First-principles data

trigonal Ba2SrMgTa2O9 (P-3m1) by r2SCAN -> net spin moment 0.0 μ_B/atom
tetragonal RbIr4GaAl2Ge (I4mm) by r2SCAN+rVV10 -> net spin moment 0.0 μ_B/atom